Computed values

| Crystal | Space group | System | Functional | Remark | Result |
|---|---|---|---|---|---|
| pristine (110) facet of W | - | ordered monolayer of the phosphonic acid C12H11O3P (R-PO(OH)2 → RPO3H* + ½ H2, R = biphenyl-4-yl), grafting density 4.04 molecules/nm², 2 per simulation cell | rev-vdW-DF2 | - | average number of bonds to the surface 3 per molecule; mean d(O_mol–W_surf) 2.27 angstrom |
| the gas-phase reaction Si(CH3)3(NHSi(CH3)3) + Si(CH3)(OSiH3)3 → Si(CH3)4 + Si(CH3)3(NHSi(OSiH3)3) | - | second reactant: a molecular model of a methyl; surface modeled: a low-k organosilicate | transition-state theory with Eckart tunneling on ωB97M-V//ωB97X-D3(BJ) | not checked against measurements | base-10 logarithm of the high-pressure-limit probability of reaction per collision at 100 °C -42.4; base-10 logarithm of the high-pressure-limit probability of reaction per collision at 200 °C -35.5; base-10 logarithm of the high-pressure-limit probability of reaction per collision at 300 °C -30.9; base-10 logarithm of the high-pressure-limit probability of reaction per collision at 400 °C -27.7 |
| amorphous InGaZnO4 of low density (4.75 g/cm³) | - | Ga atom (bonded to 4 O at 1.80 to 1.94 Å), defect-free, quenched sample 3 | LAK on r2SCAN geometries | such values missed their lab check; a learned potential made the glass | nuclear quadrupole coupling constant C_Q of ⁷¹Ga 26.5 MHz |
| a-HfO₂ with a surface OH coverage of 6.7 per nm² | - | reaction O-[C4H12NSi]* + HfCp(OMe)3 → O-Hf(C5H5)(OMe)2* + [C4H12NSi]OMe (HfCp(OMe)3 = (cyclopentadienyl)trimethoxohafnium) at a full inhibitor layer of bis(dimethylamino)dimethylsilane (bound by SiMe2(NMe2)2 + H* → SiC4H12N* + C2H7N; 1.7 per nm²), less one molecule per cell,, 1.19 nm² supercell, gas pressure 10 Pa | transition-state theory on HSE06-D3(BJ)//r2SCAN+rVV10 | not checked against measurements; one patch of a glass that a learned potential made; with estimated vibrations | log k (base 10, k in s⁻¹) for the surface reaction from the adsorbed state at 250 °C -7.0 |
| H atom transfer from adsorbed SiH₂CH₃ to the Si-terminated TaSi₂(101̄2) surface, leaving SiHCH₃* | - | - | RPBE//rev-vdW-DF2 | not checked against measurements; the surface itself rearranges | ΔrE for separately adsorbed species -0.27 eV |
| an isolated pair of neutral N and Se atoms | - | lowest electronic state found, relative to the separate atoms | scalar-relativistic MP2 | not checked against measurements | interaction energy ΔE_int at 1 Å 34.17 eV; interaction energy ΔE_int at 1.1 Å 17.16 eV; interaction energy ΔE_int at 1.2 Å 7.083 eV; interaction energy ΔE_int at 1.3 Å 1.331 eV; interaction energy ΔE_int at 1.4 Å -1.628 eV; interaction energy ΔE_int at 1.5 Å -2.604 eV |
| MoSi2 | I4/mmm | free-standing 0.68 nm thick (110) film, 3 atomic layers, with 5.6 Cl atoms/nm² adsorbed in an ordered layer on the top face | DFT-r2SCAN | this method missed its lab check on elements' work functions | electron work function W, mean of the top and bottom sides 5.20 eV |
| Sn₃AuBa | I4mm, tetragonal | at the r2SCAN equilibrium geometry | HSE06 + Boltzmann transport with a constant mean free path | the same calculation in r2SCAN missed its lab check; so anisotropic that a polycrystal's value can lie far from the mean | ordinary Hall coefficient for B ∥ a and ωcτ ≪ 1 at 295 K (RH < 0 for electrons) 15.1 ×10⁻¹⁰ m³/C; 295 K low-field ordinary Hall coefficient (B along c, electrons negative, holes positive) 8.56 ×10⁻¹⁰ m³/C; low-field ordinary Hall constant at 295 K, averaged over field directions (positive if hole-like) 12.9 ×10⁻¹⁰ m³/C |